{"compound": "HfPtNiZn", "space_group": "F-43m, cubic", "system": "-1% equibiaxial strain in (111)", "method": "PBEsol", "min. optical phonon freq. at Γ (imag. as negative) [cm-1]": 105.9}
{"compound": "HfZrMoCu", "space_group": "P4mm", "method": "r2SCAN", "intrinsic resistivity at 300 K [micro-ohm cm]": 29.0}
{"compound": "NaCd2AlS4", "space_group": "I-42m, tetragonal", "system": "in the unit cell of NaMg2AlS4", "method": "HSE06", "remark": "without LO-TO splitting", "highest-frequency Γ mode without LO–TO splitting [cm-1]": 473}
{"compound": "CdHgZn2Te4", "space_group": "P-4m2", "method": "M11-L", "conduction-band effective mass [m_e]": 0.16}
{"compound": "CdZn4Te4S", "space_group": "I-4, tetragonal", "method": "PBEsol", "elastic stiffness coefficient c13 [GPa]": 42.34, "elastic stiffness coefficient c33 [GPa]": 72.42, "elastic stiffness coefficient c44 [GPa]": 30.98, "Poisson's ratio (Voigt–Reuss–Hill average)": 0.307, "isotropic aggregate V_P [km/s]": 3.835, "transverse elastic wave velocity in the polycrystal [km/s]": 2.022}
{"compound": "CsRbBr2", "space_group": "P-6m2, hexagonal", "method": "r2SCAN+D3(BJ)", "mean high-frequency relative permittivity": 2.446, "directionally averaged long-wavelength refractive index": 1.564, "optical anisotropy Δn (n_e − n_o)": 0.031}
{"compound": "Sn4SiGe5", "space_group": "R3m", "method": "PET-OMat-S (machine-learned potential)", "elastic stiffness coefficient c44 [GPa]": 26.46, "highest Γ-point phonon frequency of the simulation cell [cm-1]": 351.0, "mixing enthalpy with respect to R3m Sn2Si3 and R3m Sn2Ge3 [meV per atom]": 6.781, "Poisson's ratio (Voigt–Reuss–Hill average)": 0.244, "estimated Vickers hardness (empirical correlation) [GPa]": 4.449, "isotropic aggregate V_P [km/s]": 4.140}
{"compound": "Cu2HgSnSTe3", "space_group": "Cm, monoclinic", "system": "P = 4.5 GPa", "method": "HSE06", "remark": "doubtful", "calculated E_g^dir [eV]": 0.631}
{"compound": "NbRu2Ga", "space_group": "Fm-3m, cubic", "system": "in the unit cell of VRu2Ga", "method": "r2SCAN", "average nearest-neighbor distance ⟨d_NN⟩ [Å]": 2.587, "mean distance between the niobium site and the 8 closest atoms [Å]": 2.587}
{"compound": "AgFeI4", "space_group": "I-4", "method": "PBEsol", "remark": "not the ground state; without LO-TO splitting", "highest-frequency Γ mode without LO–TO splitting [cm-1]": 231}
{"compound": "CaCo2BP", "space_group": "I4mm, tetragonal", "method": "HSE06", "remark": "without LO-TO splitting", "highest-frequency Γ mode without LO–TO splitting [cm-1]": 522}
{"compound": "GaAl3PBi3", "space_group": "Cm, monoclinic", "method": "HSE06", "formation energy from the elements [eV per atom]": -0.12}